With r²SCAN, we obtain for YSeO3F (#11) a minimum first-shell distance around Y of 2.186 Å and a maximum distance from Y to its first-shell neighbors of 2.399 Å.

With r²SCAN, we obtain for LaYMo2N6 (Pm) a minimum first-shell distance around Y of 2.337 Å and a maximum distance from Y to its first-shell neighbors of 2.439 Å.

With r²SCAN, we obtain for M'-YTaO4 (P2/c) a minimum first-shell distance around Y of 2.285 Å and a maximum distance from Y to its first-shell neighbors of 2.525 Å.

With HSE06, we obtain for Y2Se3 (C2/m) a minimum first-shell distance around Y of 2.835 Å and a maximum distance from Y to its first-shell neighbors of 2.921 Å.

With r²SCAN, we obtain for Y2Sc2Se3S (#6) a minimum first-shell distance around Y of 2.749 Å and a maximum distance from Y to its first-shell neighbors of 2.969 Å.

Calculations on YScO4 (#8) with r²SCAN yield a minimum first-shell distance around Y of 2.206 Å and a maximum distance from Y to its first-shell neighbors of 2.374 Å.